Computed values

Ca₃La₄Co₂ (C2/m, No. 12) by DFT-r2SCAN → cohesive energy 3.44 eV atom⁻¹, N(EF) 0.75 per eV per atom, γ_band 16.02 mJ/(mol K²), volumetric mass density 4.10 g/cc
La₃AgC (C2/m, No. 12) by DFT-r2SCAN → cohesive energy 4.68 eV atom⁻¹, N(EF) 0.64 per eV per atom, γ_band 7.55 mJ/(mol K²)